Simulation summary

When La5InTe4 [I4/m] is calculated with r2SCAN+rVV10, the L* is 63, the redness (a*) is 3, the b* is 17 and the CIELAB chroma C* is 17.